DFT results

CrNa3K3Br8 (C2/m); r2SCAN+U+rVV10; mean Bader basin volume (K): 21.4 Å³; mean Bader basin volume (Na): 9.7 Å³; mean Bader basin volume (Cr): 13.2 Å³; mean Bader basin volume (Br): 42.0 Å³
Cu2NdGe2 (I4/mmm); r2SCAN; mean Bader basin volume (Nd): 19.6 Å³; mean Bader basin volume (Cu): 14.3 Å³; mean Bader basin volume (Ge): 19.5 Å³
Hg3La (P63/mmc); r2SCAN; mean Bader basin volume (La): 22.8 Å³; mean Bader basin volume (Hg): 27.0 Å³
K2PaP2O8 (P-3); r2SCAN; mean Bader basin volume (K): 20.6 Å³; mean Bader basin volume (Pa): 17.9 Å³; mean Bader basin volume (P): 2.8 Å³; mean Bader basin volume (O): 17.6 Å³
Bi2Y3Se (Immm); r2SCAN+rVV10; mean Bader basin volume (Y): 17.1 Å³; mean Bader basin volume (Bi): 43.0 Å³; mean Bader basin volume (Se): 34.6 Å³
UCsCl5 (C2/c); r2SCAN+U; mean Bader basin volume (Cs): 41.1 Å³; mean Bader basin volume (U): 19.2 Å³; mean Bader basin volume (Cl): 35.7 Å³
Zr4In2CO (P-3m1); r2SCAN; mean Bader basin volume (Zr): 15.5 Å³; mean Bader basin volume (In): 27.8 Å³; mean Bader basin volume (C): 14.6 Å³; mean Bader basin volume (O): 11.0 Å³
C8H6FKO3 (P21/c); r2SCAN+rVV10; mean Bader basin volume (K): 19.9 Å³; mean Bader basin volume (H): 6.2 Å³; mean Bader basin volume (C): 9.4 Å³; mean Bader basin volume (O): 16.7 Å³; mean Bader basin volume (F): 15.2 Å³
LuRb3P2S8 (P21); r2SCAN+rVV10; mean Bader basin volume (Rb): 27.5 Å³; mean Bader basin volume (Lu): 14.1 Å³; mean Bader basin volume (P): 9.8 Å³; mean Bader basin volume (S): 30.7 Å³
BiSr2Te (Cmcm); r2SCAN+rVV10; mean Bader basin volume (Sr): 21.3 Å³; mean Bader basin volume (Bi): 50.5 Å³; mean Bader basin volume (Te): 53.9 Å³
Sr2ZnAs2 (P-6m2); r2SCAN+rVV10; mean Bader basin volume (Sr): 20.3 Å³; mean Bader basin volume (Zn): 19.0 Å³; mean Bader basin volume (As): 38.2 Å³
Fe2HPO3F2 (Pnma); r2SCAN+U; mean Bader basin volume (Fe): 9.8 Å³; mean Bader basin volume (H): 8.5 Å³; mean Bader basin volume (P): 3.7 Å³; mean Bader basin volume (O): 14.4 Å³; mean Bader basin volume (F): 13.2 Å³
Y6Pd2Al (Immm); r2SCAN; mean Bader basin volume (Y): 21.9 Å³; mean Bader basin volume (Pd): 32.3 Å³; mean Bader basin volume (Al): 42.4 Å³
Pt5PdFe6 (Immm); r2SCAN; mean Bader basin volume (Fe): 10.2 Å³; mean Bader basin volume (Pd): 15.5 Å³; mean Bader basin volume (Pt): 17.9 Å³
AmFeSrKO6 (F-43m); r2SCAN+U; mean Bader basin volume (K): 16.1 Å³; mean Bader basin volume (Sr): 17.0 Å³; mean Bader basin volume (Fe): 7.2 Å³; mean Bader basin volume (Am): 13.4 Å³; mean Bader basin volume (O): 13.3 Å³
NpZnCsTe3 (Cmcm); r2SCAN+rVV10; mean Bader basin volume (Cs): 39.4 Å³; mean Bader basin volume (Zn): 16.9 Å³; mean Bader basin volume (Np): 23.4 Å³; mean Bader basin volume (Te): 47.4 Å³